Calculated properties

| crystal | symmetry | case | method | remark | D(E) averaged from about 0.4 eV below to about 0.4 eV above EF [states/eV per atom] |
|---|---|---|---|---|---|
| Ba2PtCuBiSb | P3m1 | 2 + 2 superlattice | BLYP | doubtful: the k-mesh, or the interpolation on it, may be too coarse | 0.492 |